Simulation summary

According to DFT (PBEsol), B2 CaCd (space group Pm-3m) (r2SCAN structure) has an average carrier speed at the Fermi level of 8.17 ×10⁵ m/s. At the LAK level, NiBi3 (space group Pnma) (r²SCAN meta-GGA geometry, axes labelled c, a, b from longest to shortest) (remark: without dispersion, so weakly bound layers or chains may lie too far apart) shows an average carrier speed at the Fermi level of 4.68 ×10⁵ m/s. At the LAK level, Th3P4-type La3Se4 (r²SCAN geometry) (remark: without dispersion, so weakly bound layers or chains may lie too far apart) shows an average carrier speed at the Fermi level of 2.22 ×10⁵ m/s. At the r²SCAN with spin–orbit coupling level, Pd5Cu5B2 (space group F-43m) (r2SCAN structure) shows an average carrier speed at the Fermi level of 4.35 ×10⁵ m/s. According to hybrid DFT (HSE06), SrNb4O6 (space group P4/mmm) (r2SCAN structure) has an average carrier speed at the Fermi level of 6.11 ×10⁵ m/s. According to DFT (PBEsol), Mg2TiIr5B2 (space group P4/mbm) (r2SCAN structure) has an average carrier speed at the Fermi level of 6.26 ×10⁵ m/s. At the hybrid DFT (HSE06) level, base-centered orthorhombic (BCO) nickel titanium (r2SCAN-optimized geometry with lattice parameters a < c < b) shows an average carrier speed at the Fermi level of 4.97 ×10⁵ m/s. According to LAK, TiP-type HfAs (space group P63/mmc) (r2SCAN structure) has an average carrier speed at the Fermi level of 5.44 ×10⁵ m/s. At the DFT (PBEsol) level, ScOsGe (space group P-62m) (r²SCAN geometry) shows an average carrier speed at the Fermi level of 3.95 ×10⁵ m/s. At the DFT (PBEsol) level, SrPdCd2 (space group Cmcm) (r2SCAN structure, axes a < c < b) shows an average carrier speed at the Fermi level of 6.49 ×10⁵ m/s. According to hybrid DFT (HSE06), CrB-type vanadium monoboride (space group Cmcm) (r²SCAN geometry, c < a < b setting) has an average carrier speed at the Fermi level of 5.67 ×10⁵ m/s. According to DFT (PBEsol), BaPdSn3 (space group I4mm) (r2SCAN structure) has an average carrier speed at the Fermi level of 7.95 ×10⁵ m/s. At the DFT (PBEsol) level, CsK2 (space group P6_3/mmc) (r²SCAN geometry) shows an average carrier speed at the Fermi level of 5.31 ×10⁵ m/s. According to DFT (r2SCAN), LaNiIn (space group P-62m) (r²SCAN geometry) has an average carrier speed at the Fermi level of 3.44 ×10⁵ m/s. At the LAK level, TaNi2TeSe (space group Pnma) (r²SCAN meta-GGA geometry, axes labelled c, a, b from longest to shortest) (remark: without dispersion, so weakly bound layers or chains may lie too far apart) shows an average carrier speed at the Fermi level of 3.73 ×10⁵ m/s. At the DFT (PBEsol) level, C36 NbZn2 (r²SCAN geometry) shows an average carrier speed at the Fermi level of 3.44 ×10⁵ m/s.